DFT results

We ran r2SCAN on TlTi6B11 in P-6m2 and found that its D_calc is 5.88 g/cm3, its energy above the convex hull of competing phases is 28 meV atom⁻¹, its cohesive energy of the solid is 6.46 eV atom⁻¹ and its Fermi-level density of states is 0.22 per eV per atom. We ran r2SCAN on Na2Hf5N6 in R-3m and found that its D_calc is 9.73 g/cm3, its energy above the convex hull of competing phases is 44 meV atom⁻¹, its cohesive energy of the solid is 6.43 eV atom⁻¹ and its Fermi-level density of states is 0.23 per eV per atom. As measured, KCaF3 (Pnma) has a density of 2.67 g/cm³ (single crystal, laser host, lightly Yb-doped). We ran r2SCAN on orthorhombic potassium calcium fluoride in Pnma and found that its D_calc is 2.73 g/cm3, its energy above the convex hull of competing phases is 1 meV atom⁻¹ and its cohesive energy of the solid is 4.83 eV atom⁻¹. Experiment gives TiO2 (phase not stated) a cohesive energy of 6.45 eV per atom (heats of formation). Experiment gives TiO2 (rutile, P42/mnm) a density of 4.2 g/cm³ (293 K). We ran r2SCAN on titania in Pmmn (no spin) and found that its D_calc is 3.86 g/cm3 and its cohesive energy of the solid is 6.72 eV atom⁻¹. When Rh2BiTe3 in Pm is calculated with r2SCAN, the D_calc is 9.07 g/cm3, the energy above the convex hull of competing phases is 11 meV atom⁻¹, the cohesive energy of the solid is 3.76 eV atom⁻¹ and the Fermi-level density of states is 0.47 per eV per atom. We ran r2SCAN on Pt5ThSi in P4/mmm and found that its D_calc is 16.86 g/cm3, its energy above the convex hull of competing phases is 21 meV atom⁻¹, its cohesive energy of the solid is 6.54 eV atom⁻¹ and its Fermi-level density of states is 0.27 per eV per atom. When BiPbV46 in P4/mmm is calculated with PBEsol, the D_calc is 7.14 g/cm3, the energy above the convex hull of competing phases is 35 meV atom⁻¹ and the Fermi-level density of states is 1.45 per eV per atom. We ran r2SCAN on potassium tetraperoxovanadate in I-42m and found that its D_calc is 2.88 g/cm3, its energy above the convex hull of competing phases is 159 meV atom⁻¹ and its cohesive energy of the solid is 3.93 eV atom⁻¹.